First-principles data

bixbyite In₂O₃, Ga–N defect pair (GaIn–NO), charge +3, spin 1, on the In site with 6 O at a mean 2.19 Å, about C1 symmetry, nucleus: O with 1 N at 1.25 Å and 2 In at 2.44 to 2.48 Å, 1.25 Å from the atom with the most spin by HSE (remark: the ground state is unsure) → ¹⁷O isotropic hyperfine coupling constant -28.2 MHz, anisotropic part b of the ¹⁷O hyperfine interaction (A∥ = a_iso + 2b) 28.2 MHz, ¹⁷O CQ -6.91 MHz, EFG asymmetry (Vxx − Vyy)/Vzz 0.21, Voronoi atomic spin population ρ 0.615 electrons, local s-channel spin population (PAW-sphere projection) 0.010 electrons
cassiterite (SnO₂), Mg substitutional on Sn (MgSn), spin state with total moment 2 μB for defect charge 0 and 1 μB for defect charge -1 by r²SCAN (remark: the spin is unsure; depends on the cell's size; this method missed its lab check) → acceptor level (0/-) above Ev 0.04 eV, acceptor level (0/-) below Ec 1.74 eV
Si(111), with one F on each top Si atom, after adsorbing 3.5 F per nm², reaction F(g) → F(surface), 1.15 nm² cell by rev-vdW-DF2//r2SCAN+rVV10 (remark: r2SCAN+rVV10 missed its lab check on metals; a rebuilt layer, which a real surface needn't reach) → mean reaction energy between zero coverage and this coverage -4.79 eV
a 3-atom Pd cluster on Ti(0001), lowest flat-lying form by GGA-PBEsol (remark: the program warned about an electronic state; the slab's magnetism may be an artefact) → shortest Pd-Pd distance in the cluster 2.83 angstrom, d_min(Ti_surf) 2.44 angstrom, net spin magnetization of the cluster by Hirshfeld partitioning 0.0 Bohr magnetons, cluster–substrate binding energy excluding the relaxation of the detached cluster (positive = bound) 14.17 eV
short-circuited metal-ferroelectric-metal capacitor with (001)-oriented Pca21 Hf₀.₅Zr₀.₅O₂ and RuAl(110) electrodes, 8 cation planes thick, ordered alloy, CsCl-type RuAl strained to fit the film, abrupt single-domain model, polarization counted from cubic fluorite, with 1/2 N added for each outermost cation at its top interface, polarized away from the top interface, at the interface that the polarization points away from by r2SCAN+rVV10 (remark: not checked against measurements) → area-normalised count of contacts from film hafnium to electrode aluminum 5.0 per nm², shortest contact distance between film Hf and electrode Al atoms 3.05 angstrom, mean interfacial bond length between film Hf and electrode Al 3.20 angstrom, area-normalised count of contacts from film zirconium to electrode ruthenium 5.0 per nm², shortest contact distance between film Zr and electrode Ru atoms 3.10 angstrom, mean interfacial bond length between film Zr and electrode Ru 3.32 angstrom
activated complex in the gas-phase protolytic reaction between Rh(OH)₂F₄ and H₂O that yields Rh(OH)₃F₃ and HF, quartet pathway by ωB97X-D3(BJ) → forming H–F bond length 0.94 angstrom, Mayer bond order of the forming H-F bond 0.91
As-vacancy defect close to the HfO₂-on-InAs(001) interface (InAs termination: In), 1.9 Å into the InAs from interface 1, the upper cation-terminated (001) face of InAs against HfO2, at a site bonded to 4 In, Fermi level at the VBM of InAs, against grey As by HSE (remark: one site in one model; not checked against measurements) → defect formation energy E_f for q = +3 1.70 eV, defect formation energy E_f for q = +2 2.02 eV, defect formation energy E_f for q = 0 2.82 eV, defect formation energy E_f for q = -4 7.41 eV
single Sr atom on freestanding 1T-HfS₂ monolayer with one S vacancy in the top S layer by RPBE on r2SCAN+rVV10 geometries (remark: the same calculation in r2SCAN+rVV10 missed its lab check; the path didn't fully converge) → saddle-point energy for passing through, measured from the free-atom limit 0.53 eV, ETS for penetration vs. adatom on the pristine sheet 3.43 eV
zinc-blende CdTe (F-43m), F on Te's site, charge -1, atom: Te with 4 Cd at 2.81 to 2.99 Å, 4.6 Å from the defect by r2SCAN ΔSCF (remark: such values missed their lab check, which had only other elements) → Te 3d core-level shift relative to the perfect crystal -0.47 eV, Te 3d BE shift due to initial-state effects, relative to the perfect lattice -0.43 eV, final-state term of the Te 3d CLS (referenced to the defect-free bulk) -0.04 eV
ZrSi₂ (Cmcm, no. 63), Be substitutional on Si (BeSi), most stable of the symmetry-inequivalent sites, chemical-potential limits from the pure elements or the onset of spontaneous vacancies, other compounds neglected by PBEsol on r2SCAN geometries (remark: not checked against measurements) → defect formation energy of dissolved Be, Zr-rich chemical potentials, bulk Be reference -0.93 eV, defect formation energy of dissolved Be, Si-rich chemical potentials, bulk Be reference 0.21 eV
vitreous La₂Si₂O₇, reaction Si-O + HBr → Si-Br + H-O of one molecule with one Si-O bond, one scissile bond of 1.66 Å selected for a low-lying transition state, with 4 O around the target Si and 2 Si around the leaving O, whose other bond is at 123° to it by r2SCAN+rVV10 (remark: a learned potential made the glass; other bonds change too; the highest of 2 saddles; rough, as the saddle's unstable mode wasn't resolved) → ZPE correction to the barrier measured from the separated reactants (free gas and empty glass) 0.14 eV
gaseous MoH(OSi(OSiH3)3)(CO)5 by ωB97X-D3(BJ) → electric dipole magnitude 1.96 D